{"compound": "Pd5Cl14", "space_group": "C2/m", "system": "gap: HSE06, wavelength: 589, thickness: 500", "method": "r²SCAN+rVV10 with independent particles and HSE06's gap, at long wavelengths", "independent-particle refractive index in the long-wavelength limit": 3.33, "Δn(ω→0) in the IPA": 1.598}